[transition-state theory on r2SCAN+rVV10] OH/NH-covered β-Si₃N₄(0001), with 6.0 OH nm⁻² and 6.0 NH nm⁻², reaction O-[C3H9Si]* + HfCl4 → O-HfCl3* + [C3H9Si]Cl at a full inhibitor layer of (dimethylamino)trimethylsilane (bound by SiMe3(NMe2) + H* → SiC3H9* + C2H7N; 2.0 per nm²), at a gas pressure of 10 Pa, in a 1.50 nm² simulation cell (remark: not checked against measurements; the slab has a lower form; with estimated vibrations): log10(r_net / s⁻¹) per site at 150 °C, competing reactions neglected = -19.4, log10(r_net / s⁻¹) per site at 250 °C, competing reactions neglected = -15.9, log10(r_net / s⁻¹) per site at 350 °C, competing reactions neglected = -13.5
[rev-vdW-DF2 on r2SCAN+rVV10 geometries] one Ru atom on free-standing monolayer 1H-MoS2 with two S vacancies, one in each face and as close as they can be, at 6% biaxial tension (remark: the same calculation in r2SCAN+rVV10 missed its lab check): binding energy at the most stable site, relative to the free atom (positive = bound) = 7.09 eV, relative energy of the permeation transition state (reference: isolated atom) = -6.41 eV, ΔE_min (ref. adatom on pristine sheet) = -3.57 eV, energy change from an adatom on the pristine sheet to the transition state for crossing the sheet = -2.88 eV
[rev-vdW-DF2//r2SCAN+rVV10] amorphous Al2O3 with 7.2 OH per nm², reaction O-H* + MoOCl4 → O-MoOCl3* + HCl at a full inhibitor layer of acetic acid (bound by AcOH + OH* → C2H3O2* + H2O; 5.4 per nm²), less one molecule per cell,, 1.11 nm² cell (remark: not checked against measurements; a surface atom is drawn up, over an unknown barrier; one patch of a glass that a learned potential made; the reference layer relaxed to a lower form; the slab has a lower form): reaction energy from the separated reactants to the adsorbed products = 0.68 eV, reaction energy to the fully separated products, referenced to the separated reactants = 0.81 eV
[HSE06 on r2SCAN geometries] amorphous form of InGaZnO₄, O atom (bonded to 2 In and 2 Ga; 3.27 Å from the defect) at an O vacancy (charge 0; the missing O was bonded to 1 In, 1 Ga and 2 Zn; nearest metals Ga at 1.5 Å, Zn at 1.7 Å, In at 2.3 Å, Zn at 2.6 Å and Zn at 3.3 Å) (remark: such values missed their lab check; a learned potential made the glass): nuclear quadrupole coupling constant C_Q of ¹⁷O = 3.63 MHz
[LAK with a full core hole on r2SCAN geometries] non-crystalline In–Ga–Zn oxide with [In]:[Ga]:[Zn] = 4:1:1, O atom (neighbours Ga at 1.85 Å (which has 5 O), In at 2.03 Å (4 O), In at 2.14 Å (6 O)), defect-free quenched configuration #2, spectral broadening 1 eV, measured ZnO peak used as the energy calibration standard (remark: not checked against measurements; a learned potential made the glass): cross section at the 1st of 3 maxima in the O K-edge NEXAFS spectrum = 1.06 Mb, absolute height of the 2nd of 3 peaks in the oxygen K-edge absorption spectrum = 0.74 Mb, σ_abs at the 3rd of 3 O K-edge peaks = 0.60 Mb
[LAK on r2SCAN geometries] amorphous In-Ga oxide (In:Ga = 1:1), Ga atom (bonded to 4 O; 3.69 Å from the defect) at an O vacancy (charge +2; the missing O was bonded to 4 In; nearest metals In at 2.1 Å, In at 2.2 Å, In at 2.5 Å, In at 2.7 Å and Ga at 3.7 Å) (remark: such values missed their lab check; a learned potential made the glass): quadrupole interaction constant C_Q of the ⁷¹Ga nucleus = 13.3 MHz
[HSE06 on r2SCAN+rVV10 geometries] polar orthorhombic (Pca21) HfO2 with Ce on 6.25% of the cation sites, (111) film at 0% biaxial strain, one quasi-random Hf30Ce2O64 cell, uniform polarization reversal with oxygen crossing the cation planes, through Pbcm: calculated band gap (at the transition state) = 3.94 eV
[B2GP-PLYP-D3(BJ)//ωB97X-D3(BJ)] reaction NbF₂Cl(g) + e⁻ → NbF₂(g) + Cl⁻(g) (remark: not checked against measurements): thermodynamic threshold (T = 0 K) = 0.87 eV
[r2SCAN+rVV10] one rhodium atom on free-standing graphene with a six-atom hole (one ring) whose 6 rim atoms each carry one fluorine atom, at its final position after adsorption: QB(Rh) = 0.36 e, local magnetic moment on the Rh atom from Hirshfeld partitioning = 0.88 Bohr magnetons, total magnetization = 1 Bohr magnetons, r_min(Rh–C) = 1.99 angstrom
[ωB97M-V//ωB97X-D3(BJ)] the gas-phase dissociative ionization e⁻ + Si(NEtMe)(OMe)2 → Si(NEtMe)(OMe)⁺ + OCH3 + 2 e⁻ (remark: not checked against measurements): thermodynamic threshold (T = 0 K) = 10.55 eV
[optB86b-vdW] bilayer α-In₂Se₃ with AcBbA BcCaB stacking (tetrahedral sides facing each other), under a normal load of 4 GPa, stacking sequence read from the bottom, uppercase = anion (remark: not checked against measurements; a layer's own planes slip at some shifts, so it may keep its form only by symmetry): VBM relative to the vacuum level above = -6.521 eV, EC − E_vac,top = -6.000 eV
[r2SCAN+rVV10] hydrogenated amorphous silicon carbide (SiC:H) with 42% H (modelled as Si40C44H60), reaction Si-Si + HCl → Si-Cl + H-Si of one molecule with one Si-Si bond, at one 2.49 Å bond picked for a low product, with the attacked Si bonded to 1 H, 2 C and 1 Si, and the leaving Si to 3 C and 1 Si at angles of 98°, 107° and 135° to the bond (remark: not checked against measurements; the glass is a bond-switching model): E(pre-reaction complex) − E(empty glass) − E(free molecule) = 0.29 eV
[RPBE] Ru ad-cluster of 6 atoms on Rh(111), unreacted adsorbed state (remark: the same calculation in r2SCAN+rVV10 missed its lab check; its magnetic state differs between methods): energy of the heaped or upright form less the flat-lying form = 0.75 eV
[r2SCAN+rVV10//rev-vdW-DF2] dissociation of adsorbed Al(Me-amd)(C₂H₅) into adsorbed Al(C₂H₅) and adsorbed Me-amd on the Al/Rh-terminated (110) surface of RhAl, Me-amd: N,N'-dimethylacetamidinate (remark: the same calculation in rev-vdW-DF2 missed its lab check): intrinsic activation energy of the surface step, from the adsorbed reactant = 0.32 eV
[r2SCAN+rVV10 with spin–orbit coupling] C at the S site of monolayer GeS in its puckered, phosphorene-type phase (free-standing) (remark: an unsure charge correction; such values missed their lab check): (2+/+) double donor level above the valence band = -0.96 eV, (2+/+) double donor level below the conduction band = 2.92 eV, (+2/+1) charge transition level relative to the vacuum level = -6.30 eV
[GGA-PBEsol] perovskite compound BaSnO₃, coherently strained (001) film, biaxial ε∥ = -2%, I4/mcm symmetry, referred to pseudocubic axes with b ≥ a (remark: the same calculation in r2SCAN+rVV10 missed its lab check; r2SCAN+rVV10 missed a lab check of how strain shifts anatase's soft mode): ω_soft (E ∥ a) = 136 cm⁻¹, soft-mode frequency along the b axis = 136 cm⁻¹, soft-mode wavenumber along c = 143 cm⁻¹, fraction of the a-axis ionic permittivity due to the soft mode = 0.27, soft-mode share of the b-axis lattice permittivity = 0.27, ratio of the soft-mode dielectric strength to the ionic permittivity along c = 0.15
[harmonic transition-state theory on r2SCAN+rVV10//rev-vdW-DF2] CH₃CH* → CH₃* + CH* on Co(0001) (remark: the same calculation in rev-vdW-DF2 missed its lab check on barriers): 200 °C forward rate constant, log10(k/s⁻¹) = 1.5, 300 °C forward rate constant, log10(k/s⁻¹) = 3.5, 400 °C forward rate constant, log10(k/s⁻¹) = 4.9, log₁₀(k_−1/s⁻¹), reverse step, per site with θ = 1 for each reacting adsorbate, T = 300 °C = 2.5
[HSE06 on r2SCAN geometries] amorphous In-Ga oxide (In:Ga = 1:2), Ga atom (bonded to 4 O; 2.77 Å from the defect) at interstitial H (charge -1; as H on metal; nearest metals Ga at 1.5 Å, Ga at 2.1 Å, In at 2.8 Å, Ga at 2.8 Å and In at 2.9 Å) (remark: such values missed their lab check; a learned potential made the glass; usually not the lowest form at this charge): quadrupole interaction constant C_Q of the ⁷¹Ga nucleus = -21.3 MHz
[r2SCAN-D4//ωB97X-D3(BJ)] gas-phase dissociation HfCp(OMe)3 → Hf(OMe)3 + Cp (remark: not checked against measurements): 0 K bond dissociation energy = 3.97 eV
[scalar-relativistic ωB97M-V] an isolated pair of neutral Nb and Ir atoms, lowest electronic state found, spin-unrestricted (remark: unlike r2SCAN's): net number of unpaired spins at a separation of 0.35 Å = 2, net number of unpaired spins at a separation of 0.6 Å = 2, net number of unpaired spins at a separation of 1.2 Å = 2
[r²SCAN] zinc blende AlN with B on 25% of the cation sites, stress-free, one quasi-random Al36B12N48 cell (remark: not checked against measurements): lattice parameter a = 4.195 angstrom
[LAK on r2SCAN geometries] non-crystalline In–Ga–Zn oxide with [In]:[Ga]:[Zn] = 5:1:3, O atom (bonded to 1 In, 1 Ga and 1 Zn; to 1 In, 1 Ga and 2 Zn without the defect; 2.99 Å from the defect) at interstitial H (charge -1; as a hydroxyl; nearest metals Zn at 2.4 Å, Zn at 2.5 Å, In at 2.5 Å, In at 2.9 Å and In at 3.3 Å) (remark: such values missed their lab check; a learned potential made the glass; it may ionize in a larger cell; metals trap two of the electrons, and in HSE06 such forms are almost never as stable as charge +1; includes a lasting rearrangement of the glass): nuclear quadrupole coupling constant C_Q of ¹⁷O = 5.48 MHz
[r2SCAN+rVV10] amorphous SiO₂ film surface with an areal OH density of 4.1/nm², reaction O-H* + SiPh(OMe)3 → O-SiPh(OMe)2* + MeOH (SiPh(OMe)3 = trimethoxy(phenyl)silane), surface cell area 1.45 nm² (remark: one patch of a glass that a learned potential made; the slab has a lower form): Bader charge of the reacting H atom at the transition state = 0.65 e, Bader charge of the reacting Si atom at the transition state = 3.22 e
[r²SCAN] Σ3 [11̄0] (110)/(114) ATGB in rocksalt ZrN (remark: not checked against measurements): W_sep referenced to bulk-cut surfaces after relaxation = 3.59 J/m2, Griffith work of fracture of the perfect crystal on the boundary planes = 4.88 J/m2